We ran r²SCAN with spin–orbit coupling on free holes in BeLiSb in P6₃mc, no. 186 (remark: The undoped crystal's own electrons and holes change the coefficient by 10 μV/K or more up to 10¹⁸ per cm³ at 900 K, and the second set's often at heavier doping and lower temperature too. Those values hang on the gap, and on giving electrons and holes the same relaxation time. r2SCAN usually makes a gap too narrow. HSE06 gives these bands a gap of 1.12 eV) and found that its max. power factor/τ (Seebeck magnitude ≥ 100 μV/K, T = 300 K) is 3.8 ×10¹⁰ W/(m K² s).
When free holes in InMo₃Se₃ in P6₃/m, no. 176 is calculated with r²SCAN with spin–orbit coupling (remark: The undoped crystal's own electrons and holes change the coefficient by 10 μV/K or more up to 10²⁰ per cm³ at 300 K, up to 10²⁰ at 600 K and up to 10²⁰ at 900 K, and the second set's often at heavier doping and lower temperature too. Those values, of which some even have their sign reversed, hang on the overlap, and on giving electrons and holes the same relaxation time. r2SCAN can close a real gap. HSE06 gives these bands no gap), the thermopower at 900 K for a doping level of 1e+18 cm⁻³ is -4 μV/K, the thermopower at 900 K for a doping level of 1e+19 cm⁻³ is -4 μV/K, the thermopower at 900 K for a doping level of 1e+20 cm⁻³ is -5 μV/K and the thermopower at 900 K for a doping level of 1e+21 cm⁻³ is -16 μV/K.
We ran r²SCAN on Ba2CaUO6 in P21/c (remark: without LO-TO splitting) and found that its highest phonon wavenumber at q = 0 (without LO–TO splitting) is 731 1/cm.
We ran r²SCAN on Zr2Pt2AlSb in I-42d (at 600 K) and found that its median phonon MFP for thermal transport is 48 nm, its median vg of heat-carrying phonons is 2.5 km/s and its median relaxation time τ of the heat carriers is 17 ps.
When GaO₄ScZn in R3m, no. 160 is calculated with r²SCAN (remark: signs depend on the cell's orientation), the Pockels coefficient r33 is 1.50 pm/V, the Pockels coefficient r22 is 0.50 pm/V, the Pockels coefficient r51 is -0.29 pm/V and the Pockels coefficient r13 is 0.29 pm/V.
We ran r²SCAN on Cu₂IrO₅ in C2/c, no. 15 and found that its average self-force constant of Cu is 204 N/m, its average self-force constant of Ir is 619 N/m and its average self-force constant of O is 208 N/m.
When conduction-band electrons in AsCa₄OP in I4mm, no. 107 is calculated with HSE06 with spin–orbit coupling, the thermopower at 900 K for a doping level of 1e+18 cm⁻³ is -513 μV/K, the thermopower at 900 K for a doping level of 1e+19 cm⁻³ is -317 μV/K and the thermopower at 900 K for a doping level of 1e+20 cm⁻³ is -143 μV/K.
When Sr2YRuO6 in P21/c is calculated with r²SCAN and HSE06, the wavenumber of the highest-lying longitudinal polar phonon is 733 1/cm.
When the Te 3d5/2 XPS peak of trirutile Fe₂O₆Te is calculated with r²SCAN+U, the electron binding energy with the valence band edge Ev taken as zero is 574.24 eV.
We ran r²SCAN+rVV10 on Cr₄MnTe₈Zn in F-43m, no. 216 and found that its Zn RMS displacement per axis at 298 K is 0.108 Å, its Mn RMS displacement per axis at 298 K is 0.103 Å, its Cr RMS displacement per axis at 298 K is 0.091 Å and its Te RMS displacement per axis at 298 K is 0.094 Å.
When holes in YAB (YAl3(BO3)4) in R32 is calculated with r²SCAN with spin–orbit coupling (remark: The holes are so heavy that they may hop rather than move in bands, which the calculation assumes), the thermopower at room temperature for a doping level of 1e+18 cm⁻³ is 802 μV/K, the thermopower at room temperature for a doping level of 1e+19 cm⁻³ is 604 μV/K, the thermopower at room temperature for a doping level of 1e+20 cm⁻³ is 405 μV/K and the thermopower at room temperature for a doping level of 1e+21 cm⁻³ is 203 μV/K.
We ran r²SCAN on AsRhS in Pca2₁, no. 29 (300 K) and found that its intragrain lattice thermal conductivity along a for a grain size of 100 nm is 13 W m-1 K-1, its intragrain lattice thermal conductivity along b for a grain size of 100 nm is 11 W m-1 K-1 and its κL ∥ c (within one 100 nm grain) is 15 W m-1 K-1.
When cubic Ba₂CaO₆W is calculated with r²SCAN (remark: has imaginary modes), the ε∞ is 4.17, the index of refraction is 2.04, the birefringence Δn is 0.000, the reflectivity below the band gap is 0.117, the αe is 18.2 Å³ per formula unit and the wavenumber of the highest-lying longitudinal polar phonon is 729 1/cm.
When CaO₈Zn₇ in P3m1, no. 156 is calculated with r²SCAN, the centroid of the Ca-projected phonon DOS is 248 1/cm, the centroid of the Zn-projected phonon DOS is 182 1/cm and the centroid of the O-projected phonon DOS is 436 1/cm.
When CuEr₃S₇Sn in P6₃, no. 173 is calculated with r²SCAN, the wavenumber of the highest-lying longitudinal polar phonon is 401 1/cm.
We ran r²SCAN+rVV10 on AlNaTe₂ in I4/mcm, no. 140 (300 K) and found that its intragrain lattice thermal conductivity along a for a grain size of 100 nm is 0.49 W m-1 K-1, its intragrain lattice thermal conductivity along b for a grain size of 100 nm is 0.49 W m-1 K-1 and its κL ∥ c (within one 100 nm grain) is 1.7 W m-1 K-1.